{"compound": "Li₄Mg₂ZnNb₂S₉", "space_group": "C2/m", "method": "DFT (r2SCAN)", "volume [Å³/atom]": 17.2}